With PET-MAD (a learned potential), we obtain for the Si diffusion step along Si⁰–Si³⁺–O in SiO$_2$/Si(111) interface model A (entry 12, d(Si–Si) = 2.39 Å, ∠Si–O–Si = 133°) a defect formation energy relative to the atom in c-Si of 3.97 eV and a reaction energy ΔE for the diffusion step of -0.276 eV.